Simulation summary

PtBa2O2 [I4/mmm, #139] by r²SCAN => shear modulus 36 GPa, Young's modulus 93 GPa